Calculated properties

With DD-PBE0 on HSE06 geometries, we obtain for the Al_Si-Al_Si associate in N2 O1 Si2 (Cmc2₁, No. 36) (charge -1, spin 1/2, about C1 symmetry, nucleus: Si with 1 O at 1.63 Å and 3 N at 1.71 to 1.73 Å, 4.33 Å from the atom with the most spin) (remark: the isotropic part lacks core polarization) an isotropic hyperfine constant a(²⁹Si) of -4.20 MHz and a ²⁹Si anisotropic hyperfine parameter b (with A∥ = a + 2b) of -0.62 MHz.

Calculations on a complex of vanadium on the silicon site and fluorine on the carbon site in 4H-SiC (4H polytype, charge +2, spin 1, on the hexagonal site of C and the quasi-cubic site of Si, about C1 symmetry, nucleus: Si with 4 C at 1.86 to 1.89 Å, 3.09 Å from the atom with the most spin) with DD-PBE0 on HSE06 geometries (remark: the isotropic part lacks core polarization) yield an isotropic hyperfine constant a(²⁹Si) of -14.8 MHz and a ²⁹Si anisotropic hyperfine parameter b (with A∥ = a + 2b) of -1.07 MHz.

With HSE06, we obtain for the Si_N-Si_N associate in beta-Si₃N₄ (charge -1, spin 1/2, on the N site with 3 Si at a mean 1.73 Å and the N site with 3 Si at a mean 1.73 Å, about C1 symmetry, nucleus: Si with 3 N at 1.75 to 1.81 Å and 1 Si at 2.17 Å, with the most spin) (remark: this charge is never the stable one; the isotropic part lacks core polarization) an isotropic hyperfine constant a(²⁹Si) of -85.0 MHz and a ²⁹Si anisotropic hyperfine parameter b (with A∥ = a + 2b) of -18.6 MHz.

With r2SCAN on HSE06 geometries, we obtain for Au on Si's site in zinc-blende SiGe (F-43m) (an ordered alloy, charge +1, spin 1, about C1 symmetry, nucleus: Si with 4 Ge at 2.39 to 2.40 Å, 3.96 Å from the atom with the most spin) (remark: the ground state is unsure; the isotropic part lacks core polarization) an isotropic hyperfine constant a(²⁹Si) of -6.87 MHz and a ²⁹Si anisotropic hyperfine parameter b (with A∥ = a + 2b) of -1.96 MHz.

Calculations on the Liᵢ-V_Si associate in diamond cubic Si (charge +1, spin 1, about C3v symmetry, nucleus: Si with 4 Si at 2.36 Å, 5.82 Å from the atom with the most spin, mean of 3 alike) with DD-PBE0 on HSE06 geometries (remark: the isotropic part lacks core polarization) yield an isotropic hyperfine constant a(²⁹Si) of -4.00 MHz and a ²⁹Si anisotropic hyperfine parameter b (with A∥ = a + 2b) of -0.86 MHz.

With r2SCAN on HSE06 geometries, we obtain for the Zr_Si-C_Si associate in quartz (SiO₂) (P3₂21, No. 154) (charge +1, spin 1/2, about C1 symmetry, nucleus: Si with 4 O at 1.60 to 1.68 Å, 1.68 Å from the atom with the most spin) (remark: the isotropic part lacks core polarization) an isotropic hyperfine constant a(²⁹Si) of 40.1 MHz and a ²⁹Si anisotropic hyperfine parameter b (with A∥ = a + 2b) of -0.75 MHz.

With r2SCAN on HSE06 geometries, we obtain for the Y_Zr-Al_Si associate in zircon-type ZrSiO₄ (charge -1, spin 1/2, about Cs symmetry, nucleus: Si with 4 O at 1.62 to 1.63 Å, 3.51 Å from the atom with the most spin, mean of 2 alike) (remark: the isotropic part lacks core polarization) an isotropic hyperfine constant a(²⁹Si) of 1.78 MHz and a ²⁹Si anisotropic hyperfine parameter b (with A∥ = a + 2b) of -0.28 MHz.

Calculations on Si on Zr's site next to Y on Zr's site in monoclinic ZrO2 (P21/c) (charge 0, spin 1/2, about C1 symmetry, nucleus: Si with 4 O at 1.63 to 1.69 Å, part of the defect, 3.23 Å from the atom with the most spin) with PBEsol on HSE06 geometries (remark: a lower, rearranged state exists; the isotropic part lacks core polarization) yield an isotropic hyperfine constant a(²⁹Si) of 0.42 MHz and a ²⁹Si anisotropic hyperfine parameter b (with A∥ = a + 2b) of -0.25 MHz.